DFT results

According to HSE06 (partly with r2SCAN force constants) + T-matrix and Boltzmann transport, P on C's site in 3C-SiC (space group F-43m) (charge +1, no free-carrier scattering) (remark: the same calculation in r2SCAN missed its lab check on dopants that give free carriers; the defect's scattering is probably a little low; may not be converged in the phonon mesh) has a critical defect concentration for a 10% drop in κ$_L$ at 300 K of 9.3e+18 per cm³ and a critical defect concentration for a 50% drop in κ$_L$ at 300 K of 2.5e+20 per cm³.
At the ωB97M-V//ωB97X-D3(BJ) level, the ligand-exchange pathway from Co(CH$_2$CHCH$_2$)(CO)$_3$ + SiH$_2$Cl$_2$ to CoCl(CO)$_3$ + SiH$_2$ClCH$_2$CHCH$_2$ in the gas phase (remark: not checked against measurements; part of the path wasn't followed, so the barrier may be higher) shows an activation enthalpy ΔH‡ at 298 K for the singlet pathway from isolated reactants of 122.0 kJ mol⁻¹.
According to harmonic transition-state theory on RPBE//rev-vdW-DF2, the reaction cyclo[CH2CH2CH2CH2CH2]* → cyclo[CH2CH2CH2CH2CH]* + H* on Cu(111) (remark: the reactant is unbound in this method, so this means little) has a log10 k$_{fwd}$ (s⁻¹) at 200 °C of -5.0, a log10 k$_{fwd}$ (s⁻¹) at 300 °C of -2.0 and a log10 k$_{fwd}$ (s⁻¹) at 400 °C of 0.1.
According to r2SCAN-D4/SMD//B3LYP-D4, the aqueous cleavage of the Si-O bond of Si(CH3)3-OSiH3 (a cluster model of a low-k organosilicate) by HF (3 further explicit waters, etchant at 1 mol/L, associative path) (remark: this method missed its lab check) has a ΔG(separated reactants → reactant complex) at 25 °C of 27.2 kJ mol⁻¹, a ΔG of the adduct intermediate with respect to the separate reactants at 25 °C of 102.2 kJ mol⁻¹ and a G$_{rel}$ of the product complex (25 °C, reference: infinitely separated reactants) of 18.3 kJ mol⁻¹.
At the r2SCAN+rVV10 level, Hf$_{0.5}$Zr$_{0.5}$O$_2$ (T phase, P42/nmc symmetry) (epitaxially strained to the (001) plane of the polar phase at +1% biaxial strain, in its own lowest-energy orientation, single Hf$_{16}$Zr$_{16}$O$_{64}$ SQS) (remark: this method missed its lab check; functionals disagree widely) shows a direction-averaged clamped-strain static permittivity of 91.9, an out-of-plane static dielectric constant (constant strain, c axis in plane) of 123.5, a smallest principal value of ε$_r$^S (static) of 17.2, a middle eigenvalue of the static dielectric tensor at fixed strain of 122.4 and a largest principal static ε$_r$ at constant strain of 136.1.
According to DD-PBE0 on HSE06 geometries, As on C's site in C (space group Fd-3m) (charge 0, spin 1/2, about C3v symmetry, nucleus: C with 4 C at 1.54 Å, 6.13 Å from the atom with the most spin) (remark: the cell is far too small for this state) has a carbon-13 contact hyperfine coupling of 24.5 MHz, an axial component b of the carbon-13 hyperfine tensor (A∥ = a + 2b) of 0.02 MHz and a N↑ − N↓ in the atom's Voronoi cell of 0.004 electrons.
At the r2SCAN+rVV10 level, the reaction Si-H + H2O → Si-OH + H2 of one molecule with one Si-H bond in a-Si:H with 10 at.% H (H$_{12}$Si$_{108}$ model) (at one 1.5 Å bond picked for a low transition state, with the attacked Si bonded to H at 1.50, Si at 2.32, Si at 2.37 and Si at 2.38 Å, and the leaving H to 1 Si) (remark: not checked against measurements; a learned potential made the glass; other bonds change too; some cells of the glass have a lower form) shows an energy of the molecular precursor state relative to the gas-phase molecule plus the empty glass of -0.57 eV.
According to r2SCAN-D4//ωB97X-D3(BJ), the gas-phase electron-impact dissociative ionization TeHCl + e⁻ → Cl⁺ + TeH + 2e⁻ (remark: not checked against measurements) has a thermochemical onset at 0 K of 15.52 eV.
According to RPBE-D3//r2SCAN+rVV10, H$_2$O$_2$ on clean monoclinic ZrO$_2$($\bar{1}$11) (molecular adsorbate, areal density 0.75 nm⁻²) (remark: at best metastable, as a reacted form is lower in r2SCAN+rVV10) has an adsorbate binding energy E$_b$ (more negative = stronger binding) of -1.12 eV.
According to transition-state theory on r2SCAN+rVV10 (no better than guessing on published processes), the initial uptake of (cyclopentadienyl)trimethoxohafnium after the inhibitor bis(dimethylamino)dimethylsilane (100 Pa; a layer with a one-molecule gap in each cell wherever it stays) on uncovered W(110) vs. NH$_2$/NH-terminated amorphous Si$_3$N$_4$ (4.3 and 4.3 per nm² respectively) (precursor pressure of 10 Pa) (remark: this method missed its lab check on sticking probabilities; first steps on ideal surfaces, not a film's selectivity; one patch of a glass that a learned potential made; the slab has a lower form; this approach missed its lab check on selectivity; uptake on W(110) may be too high) has a log10 of the uptake rate ratio of W(110) to Si$_3$N$_4$ at 150 °C of 3.4, a log10 of the uptake rate ratio of W(110) to Si$_3$N$_4$ at 250 °C of 3.9 and a log10 of the uptake rate ratio of W(110) to Si$_3$N$_4$ at 350 °C of 4.6.
At the HSE06-D3(BJ)//r2SCAN+rVV10 level, the reaction O-H* + Ru(tmm)(CO)3 → O-Ru(CO)3(tmm·H)* (Ru(tmm)(CO)3 = tricarbonyl(trimethylenemethane)ruthenium) at a full inhibitor layer of (dimethylamino)trimethylsilane (bound by SiMe3(NMe2) + H* → SiC3H9* + C2H7N; 2.8 per nm²) on Cu2O(100) with 5.6 bridging OH per nm² (a model of copper's native oxide) (1.43 nm² cell) (remark: not checked against measurements; from a constrained structure, not a true saddle) shows an E$_{TS}$ relative to the separated reactants of 3.82 eV, an energy barrier with respect to the adsorbed state of 4.20 eV and a shift of the transition-state energy by the inhibitor, inhibited less uninhibited surface, each at its best site of 3.51 eV.
According to a collision-limit estimate on CCSD(T)//PBE0-D3(BJ), the gas-phase reaction YHCl2 → YCl2 + H (remark: not checked against measurements) has a log10 of an upper bound on the high-pressure rate constant in s⁻¹ at 200 °C of -16.9, a log10 of an upper bound on the high-pressure rate constant in s⁻¹ at 300 °C of -11.1 and a log10 of an upper bound on the high-pressure rate constant in s⁻¹ at 400 °C of -7.1.
At the HISS level, a Ni-for-Ga substitution (NiGa) in monoclinic gallium oxide (gallium site having 6 oxygen neighbours, mean distance 2.00 Å, excess of spin-up over spin-down worth 1 μB at charge 0 and 2 μB at charge -1) shows a generalised configuration coordinate offset ΔQ between the 0 and -1 charge states of 2.06 amu^½ Å and a max. atomic displacement, 0/-1 of 0.18 Å.
According to HSE06-D3//r2SCAN+rVV10, EtSH adsorbed on bare wurtzite ZnO(10-10) (coverage 0.75 per nm², reacted: split into C2H5S (on Zn) and H (on O), 1 S-H bond opened) (remark: not checked against measurements; other products may be lower) has a reaction energy for chemisorption from the gas, with reaction at the surface (negative = exothermic) of -1.82 eV.
According to r²SCAN, the Ia-3 phase of In$_2$O$_3$ with hydrogen incorporated at 2.08% of its oxygen sites (9.5×10²⁰ dopants per cm³) (periodically doped with neutral impurities, r2SCAN cell parameters from before doping, excluding SOC) (remark: not checked against measurements) has a band velocity at E$_F$ normalised to the undoped value after correction for band folding by the dopant array of 0.89, a spectral weight of the unfolded band at the Fermi surface of 91 %, a contribution of hydrogen orbitals to the band on the Fermi surface (FS) of 0.8 % and a pre-doping band weight on the replaced atom at E$_F$ of 0.9 %.
At the r²SCAN level, a Zn atom (bonded to 4 O; 3.09 Å from the defect) at an O vacancy holding two H (charge +2; as one H on metal and a hydroxyl; the missing O was bonded to 3 In; nearest metals In at 2.0 Å, In at 2.2 Å, In at 2.2 Å, Ga at 3.0 Å and Zn at 3.1 Å) in amorphous In-Ga-Zn-O (In:Ga:Zn = 4:2:3) (remark: not checked against measurements; a learned potential made the glass; without the cell's charged background, about 0.2 eV higher per unit of positive charge; with the core hole its sign may differ) shows a ΔE$_B$(Zn 1s, initial state) with respect to the pristine-film Zn average of -0.14 eV and an initial-state Zn 1s core-level shift (CLS) from the same atom's binding energy in the pristine structure of 0.05 eV.
At the harmonic transition-state theory on optB88-vdW//rev-vdW-DF2 level, the reaction N2* → 2 N* on Mo/N-terminated β-Mo2N(001) (remark: the same calculation in rev-vdW-DF2 missed its lab check on barriers; the barrier may be too low, as DFT didn't follow the whole path) shows a log10 k$_{fwd}$ (s⁻¹) at 200 °C of -1.2, a log10 k$_{fwd}$ (s⁻¹) at 300 °C of 1.4, a log10 k$_{fwd}$ (s⁻¹) at 400 °C of 3.2, a 300 °C reverse rate constant per site at unit coverages, log10(k/s⁻¹) of -9.9 and a log10 of the reactive sticking coefficient at 300 °C of -3.7.
According to ωB97X-D3(BJ), gaseous AsFCl⁺ (singlet, cation of: chlorofluoroarsenic) has a Hirshfeld charge on As of 0.89 e, a Hirshfeld charge on F of -0.07 e and a Hirshfeld charge on Cl of 0.18 e.
At the PBE0-D3(BJ)//ωB97X-D3(BJ) level, the gas-phase dissociative electron attachment e⁻ + AlMe2(dmp) → AlMe2 + dmp⁻ (dmp: 3-dimethylaminopropyl) (remark: not checked against measurements) shows a thermochemical onset at 0 K of 4.30 eV.
At the r2SCAN+rVV10 level, O-doped puckered SnSe monolayer, O on the Se sublattice, free-standing (remark: a lower bound, as the guest's own compounds aren't counted; not checked against measurements) shows a defect formation energy in the neutral charge state, Sn-rich limit, O$_2$ gas as the O reservoir of -2.03 eV and a defect formation energy in the neutral charge state, Se-rich limit, O$_2$ gas as the O reservoir of -1.38 eV.
According to transition-state theory with Eckart tunneling on PW6B95-D3(BJ)//ωB97X-D3(BJ), the gas-phase abstraction pathway from CuI + CH$_3$ to Cu + CH$_3$I (remark: not checked against measurements) has a log10 of the bimolecular rate constant in cm³/(molecule·s) at 100 °C (high-pressure limit) of -15.3, a log10 of the bimolecular rate constant in cm³/(molecule·s) at 200 °C (high-pressure limit) of -14.5, a log10 of the bimolecular rate constant in cm³/(molecule·s) at 300 °C (high-pressure limit) of -14.1 and a log10 of the bimolecular rate constant in cm³/(molecule·s) at 400 °C (high-pressure limit) of -13.8.
At the HSE06 level, Mg_Hf in TiN(111)/o-Hf$_{0.5}$Zr$_{0.5}$O$_2$/TiN(111) (O excess of 5.6 nm⁻²) (3.0 Å off the electrode's outermost plane at interface 1, site: 7 O, 6.3×10¹³ per cm²) (remark: one site in one model; run without spin) shows a change in the electrode's Bader electron count caused by the defect of -0.85 and a Bader charge of the Mg atom of 1.76 e.
According to r2SCAN on PBEsol geometries, anti-site disordering in Al$_2$Ca (space group No. 227) (long-range order parameter S = 0.01, with 1 fully ordered and 0 fully disordered) (remark: the lattice partly rebuilt itself on relaxing; a cell changed shape, which a film might not allow) has an approximate Ca share of the projected DOS at the Fermi level of 49 % and an approximate Al share of the projected DOS at the Fermi level of 51 %.
According to LAK on r2SCAN geometries, an O atom (bonded to 1 In and 3 Zn; 3.41 Å from the defect) at an O vacancy (charge 0; the missing O was bonded to 1 In, 1 Ga and 2 Zn; nearest metals In at 1.5 Å, Zn at 2.2 Å, Zn at 2.3 Å, Ga at 2.7 Å and Zn at 3.5 Å) in amorphous In-Ga-Zn-O (In:Ga:Zn = 1:1:2) (remark: such values missed their lab check; a learned potential made the glass) has a ¹⁷O quadrupolar coupling constant C_Q of -3.52 MHz.